Simulation summary

Calculations on Si_Al at the Σ3 (112)[1-10] STGB in CsCl-type RhAl (substituted for the most compressed Al atom, one solute atom per 0.87 nm² of grain boundary) with r²SCAN (remark: not checked against measurements) yield an E$_{seg}$ relative to a substitutional site in bulk RhAl (negative if bound) of -0.23 eV.